DFT results

The (112̄0) surface of ScZn₂ in #191 (10.7 Å slab) was studied in DFT (r2SCAN), where its density of states within about 0.2 eV of the Fermi energy equals 0.901 states/eV per atom.

Within r2SCAN+rVV10, the (0001) surface of Ag₃Sn in #194 (9.5 Å slab) is found to have a density of states within about 0.2 eV of the Fermi energy of 0.250 states/eV per atom.

Within OFR2, the (101) surface of La₂SbO₂ in #139 (7.7 Å slab) (remark: doubtful: the cells may differ in a second way, such as a distortion that only some of them made, so their differences needn't come from the stated change) is found to have a density of states within about 0.2 eV of the Fermi energy of 0.264 states/eV per atom.

The (001) surface of Li₂AuSn₂ in #141 (14.7 Å slab) was studied in DFT-PBEsol, where its density of states within about 0.2 eV of the Fermi energy equals 0.418 states/eV per atom.

Within hybrid DFT (HSE06), a (101) thin film of Hf₅AlPb₂ (with a thickness of about 7 Å) is found to have a density of states within about 0.2 eV of the Fermi energy of 0.492 states/eV per atom.

A (001) thin film of Ti₂Rh₃ (approximately 8 Å thick, with Ir on the outermost Rh sites) was studied in WC, where its density of states within about 0.2 eV of the Fermi energy equals 0.960 states/eV per atom.

Within DFT (r2SCAN), the (100) surface of RhCu3 in I4/mmm (5.5 Å film) is found to have a density of states within about 0.2 eV of the Fermi energy of 1.023 states/eV per atom.

Within DFT (LDA), the (110) surface of Pt₅Al in #123 (9.8 Å slab) is found to have a density of states within about 0.2 eV of the Fermi energy of 1.097 states/eV per atom.